DFT results

HSE06@PBE gives Al2As2GaP(010) surface [Cm, #8] (10.0 Å film) a conduction band minimum below the vacuum level of 4.16 eV. DFT (PBE) gives w-BN(11-20) surface (6.4 Å film) (remark: doubtful: it includes the strain energy of another functional's geometry) a surface energy of 2.24 J m⁻². DFT (PBE) gives Co3Fe(111) surface [Pm-3m, #221] (4.0 Å film) an electron work function of 4.05 eV. SevenNet-0+D3(BJ) (machine-learned potential) gives a two-dimensional (2D) nanosheet of S3Se3Sn2Ti [R3, #146] (1 layer) an energy of cleavage of 0.38 J m⁻².